Computed values

1. ZrSi2 in Cmcm, dissolved Sn, rich limits set by the pure elements or spontaneous vacancies, ignoring other compounds: DFT (r2SCAN) (remark: this method missed its lab check) equilibrium activation energy of diffusion by Si vacancies, from its most stable site (Zr-rich) 1.04 eV, equilibrium activation energy of diffusion by Si vacancies, from its most stable site (Si-rich) 1.84 eV
2. TiSi in Pnma, No. 62, Ga solute, chemical potentials bounded by the elemental phases or spontaneous vacancy formation, competing compounds not considered: DFT (r2SCAN) (remark: this method missed its lab check) equilibrium activation energy of diffusion by Si vacancies, from its most stable site (Ti-rich) 4.21 eV, equilibrium activation energy of diffusion by Si vacancies, from its most stable site (Si-rich) 5.82 eV